## InAl5N6 (space group R3), neutral V_Al defect (site 2 of 3), 24-atom supercell
LAK results
net μ_spin per cell: 3 μB
maximum local spin moment: 0.599 μB